r²SCAN gives Ca2AgBiTe4 (P2/m) a theoretical band gap of 0.75 eV.
MS1 predicts that TiZnAl (P63/mmc) (+2% uniaxial strain along [1-100]) (remark: doubtful) has a D(E) averaged from about 0.2 eV below to about 0.2 eV above E_F of 0.479 states/eV per atom.
SG4 gives orthorhombic PF3 (#40) (pressure: 2 GPa) (remark: doubtful) a CBM effective mass of 2.41 m₀.
PBEsol gives tetragonal RhHf (#123) (using the TiRh cell parameters) a second-order elastic constant C13 of 336.9 GPa, a second-order elastic constant C33 of 427.9 GPa, a second-order elastic constant C44 of 96.24 GPa, a Hill-averaged Poisson ratio of 0.408, a polycrystalline longitudinal elastic wave velocity v_l of 5.226 km/s and a polycrystalline shear wave velocity of 2.060 km/s.